Simulation summary

Compound; System; Functional; Remark; KIE (k_H/k_D) of the reverse reaction at 125 °C; KIE (k_H/k_D) of the reverse reaction at 400 °C
an O vacancy near the interface of HfO2/SiO2 on Si0.75Ge0.25(001) strained to Si; 1.2 Å into the amorphous SiO2 from interface 1, the upper (001) face of Si0.75Ge0.25 against SiO2, total charge +1, reaction: among the atoms of Si-H-Si, a step that breaks Si-H and forms O-H; r2SCAN + harmonic transition-state theory; "one path at one site in one model; a more direct path may be much lower; the products have a lower arrangement; only H's modes are counted; no tunnelling; not checked against measurements"; 5.0; 2.7
a Si dangling bond (backed by three Si) near the interface of SiO2 on Si(001) (model 3); 0.8 Å into the Si from interface 2, total charge +1, reaction: Si-H + H on an anion → bare Si + H2; r2SCAN + harmonic transition-state theory; "one path at one site in one model; the H2 is bound to the site; only H's modes are counted; no tunnelling; the same calculation in HSE06 missed its lab check"; 1.8; 1.8
O vacancy near the amorphous SiO2/amorphous InGaZnO4 interface (model 2); 2.3 Å into the amorphous InGaZnO4 from interface 1, total charge +1, reaction: H in the O vacancy → the vacancy + H on a nearby anion; r2SCAN + harmonic transition-state theory; "one path at one site in one model; may include a change elsewhere in the stack; the products have a lower arrangement; the end differs between HSE06 and r2SCAN; only H's modes are counted; no tunnelling; not checked against measurements"; 5.4; 2.8
a regular Zn-O bond near the interface of amorphous HfO2 on amorphous InGa3Zn2O8; 0.2 Å into the amorphous InGa3Zn2O8 from interface 2, total charge 0, reaction: Zn-O + H2 → Zn-H + H-O; r2SCAN + harmonic transition-state theory; "one path at one site in one model; only H's modes are counted; no tunnelling; not checked against measurements"; 2.8; 2.0
N dangling bond (backed by two Si) near the interface of nitrided SiO2 on Si0.75Ge0.25(110) strained to Si; 0.3 Å into the amorphous SiO2 from interface 2, total charge 0, reaction: N• + H2 → N-H + H; r2SCAN + harmonic transition-state theory; "one path at one site in one model; the released atom ends up bonded, not free; only H's modes are counted; no tunnelling; not checked against measurements"; 7.0; 3.1
Si4O5N2 on Si(001); Si dangling bond (backed by three Si, a centre of the Pb family) near the interface, 0.9 Å into the Si from interface 1, total charge +1, reaction: Si-H → bare Si + H in a nearby bond; r2SCAN + harmonic transition-state theory; "one path at one site in one model; the products have a lower arrangement; only H's modes are counted; no tunnelling; the same calculation in HSE06 missed its lab check"; 1.8; 1.6
an As dangling bond (backed by one As, one Ga and one In) near the interface of Al2O3 on As-terminated In0.5Ga0.5As(001); 1.4 Å into the In0.5Ga0.5As from interface 2, the lower As-terminated (001) face of In0.5Ga0.5As against Al2O3, total charge 0, reaction: As-H → bare As + H in a nearby bond; r2SCAN + harmonic transition-state theory; "one path at one site in one model; the bonds that change differ from those named; only H's modes are counted; no tunnelling; not checked against measurements"; 2.2; 1.7
a Ge dangling bond (backed by three Ge) near the interface of GeO2 on Ge(001); 1.5 Å into the Ge from interface 2, total charge +1, reaction: Ge-H + H in a bond of the channel → bare Ge + H2; r2SCAN + harmonic transition-state theory; "one path at one site in one model; only H's modes are counted; no tunnelling; not checked against measurements"; 3.1; 2.4
undercoordinated Si atom with three O neighbours near the interface of 4H-SiC/SiO2 on the polar faces of the 4H-SiC; 4.6 Å into the amorphous SiO2 from interface 1, the Si face, (0001), of 4H-SiC against SiO2, total charge 0, reaction: Si• + NH3 → Si-NH2 + H; r2SCAN + harmonic transition-state theory; "one path at one site in one model; the bonds that change differ from those named; only H's modes are counted; no tunnelling; not checked against measurements"; 1.2; 1.4